DFT results

HSE06 + SOC run on Al5Mo (No. 182), conduction electrons finished: Seebeck coefficient (1e+18 cm⁻³ doping, 600 K) = 5 μV/K, Seebeck coefficient (1e+19 cm⁻³ doping, 600 K) = 5 μV/K, Seebeck coefficient (1e+20 cm⁻³ doping, 600 K) = 5 μV/K
DFT (r2SCAN) run on CPtV3 (No. 166) finished: atomic volume = 12 Å^3/atom
r2SCAN+rVV10 with HSE06 band edges run on orthorhombic PdSe2(001)/orthorhombic HfGeTe4(010) heterojunction (remark: this method missed its lab check) finished: VBO (PdSe2 relative to HfGeTe4) = -0.38 eV, CBO (PdSe2 relative to HfGeTe4) = -0.40 eV
hybrid DFT (HSE06) run on marcasite FeS2, point defect P_S finished: trap level Et − Ev (0/-) = 0.99 eV, trap depth Ec − Et (0/-) = 1.25 eV
r2SCAN+rVV10 run on orthorhombic SrRuO3(100)/perovskite YCrO3(001) stack finished: interface dipole (ID) = 0.64 eV
DFT (r2SCAN) run on wurtz-kesterite Li2S4SnZn finished: Li root mean square displacement (1D RMSD) at 0 K = 0.093 Å, Zn root mean square displacement (1D RMSD) at 0 K = 0.050 Å, Sn root mean square displacement (1D RMSD) at 0 K = 0.039 Å, S root mean square displacement (1D RMSD) at 0 K = 0.055 Å
r2SCAN + SOC run on Co2MgZr2 (No. 71) finished: mL(Zr) with spins along the c direction = -0.004 Bohr magnetons, mL(Co) with spins along the c direction = 0.052 Bohr magnetons
DFT (r2SCAN) run on La2Hf2O5S2 (I4/mmm) finished: polaron binding energy for holes = 159 meV
r2SCAN + SOC run on AuFe2Pd9 (No. 123) finished: mL(Fe) with spins along the c direction = 0.064 Bohr magnetons, mL(Fe) with spins along the a direction = 0.064 Bohr magnetons
r2SCAN with HSE06 band edges run on KZr(HPO4)(PO4) (P2/c), interstitial H, in the growth that favours it most finished: charge-state -1 formation energy (EF at the VB maximum) = 5.58 eV
r2SCAN + SOC run on CaTcO3 (Pnma) finished: MCA constant = 0.056 MJ/m³, magnetic anisotropy energy (MAE) = 0.020 meV per magnetic atom
r2SCAN+U+rVV10 run on Cl8Hg2MnTl (No. 2) finished: main component Vzz of the EFG tensor at Mn = 0.92 ×10²¹ V/m², Mn-site field-gradient asymmetry parameter = 0.83, magnitude of the Mn quadrupole coupling constant = 7.38 MHz, highest Mn NQR frequency = 2.01 MHz
DFT (r2SCAN) run on BaBiO8P2 (No. 147) finished: E_above_hull = 92 meV/atom, cohesive energy of the solid = 5.15 eV/atom, ρ = 5.06 g/cm^3, energy of formation including the spin-orbit interaction = -2.291 eV/atom
DFT (r2SCAN) run on AuK2 (No. 140) finished: magnitude of the Au quadrupole coupling constant = 0.873 MHz, highest Au NQR frequency = 0.436 MHz
HSE06 + SOC run on Bi2CaO5 (No. 63), conduction electrons finished: Seebeck coefficient (1e+18 cm⁻³ doping, 900 K) = -5 μV/K, Seebeck coefficient (1e+19 cm⁻³ doping, 900 K) = -5 μV/K, Seebeck coefficient (1e+20 cm⁻³ doping, 900 K) = -4 μV/K, Seebeck coefficient (1e+21 cm⁻³ doping, 900 K) = -1 μV/K
DFT (r2SCAN) run on Ga4IrRhY2 (No. 38) finished: main component Vzz of the EFG tensor at Ir = 11.1 ×10²¹ V/m², Ir-site field-gradient asymmetry parameter = 1, magnitude of the Ir quadrupole coupling constant = 219 MHz, highest Ir NQR frequency = 126 MHz
r2SCAN with HSE06 band edges run on Ca2O10Si2TiZr (No. 2), point defect Nb_Zr, defect formation energy minimized over growth conditions (remark: further charges may be stable) finished: charge-state +1 formation energy (EF at the VB maximum) = -3.93 eV, charge-state 0 formation energy (EF at the VB maximum) = 0.34 eV
r2SCAN+rVV10 run on (NH4)2C2O4·H2O (P21212) finished: 50 K vibrational entropy = 17 J/(mol K)
r2SCAN+rVV10 run on monoclinic TaSe3(001)/SiO2(100) (I-42d) stack (remark: this method failed a lab check: work of separation) finished: work of separation (WoS) = 0.19 J/m2
DFT (r2SCAN) run on O6PbRaSi2 (No. 63), temperature: 300 K finished: lattice thermal conductivity = 1.8 W m⁻¹ K⁻¹, lattice thermal conductivity without isotope scattering = 1.8 W m⁻¹ K⁻¹, κ_lat (grain size 100 nm) = 1.5 W m⁻¹ K⁻¹, lattice component of thermal diffusivity = 0.98 mm²/s, heat-capacity-weighted mean anharmonic linewidth relative to frequency (%) = 4.6
DFT (r2SCAN) run on BIrNY (No. 129) finished: main component Vzz of the EFG tensor at Ir = 44.2 ×10²¹ V/m², Ir-site field-gradient asymmetry parameter = 0.00, magnitude of the Ir quadrupole coupling constant = 873 MHz, highest Ir NQR frequency = 436 MHz
DFT (r2SCAN) run on Tm deposited on AlN(10-10) finished: interfacial energy γ = 0.64 J/m2
DFT (r2SCAN) run on CuIrZn (No. 156), 193Ir Mössbauer parameters finished: quadrupole splitting ΔEQ of Ir = 1.32 mm/s, main component Vzz of the EFG tensor at Ir = 8.57 ×10²¹ V/m², Ir-site field-gradient asymmetry parameter = 0.00
DFT (r2SCAN) run on Ga4Ir2Rh (No. 139) finished: main component Vzz of the EFG tensor at Ir = 4.17 ×10²¹ V/m², Ir-site field-gradient asymmetry parameter = 0.02, magnitude of the Ir quadrupole coupling constant = 82.3 MHz, highest Ir NQR frequency = 41.2 MHz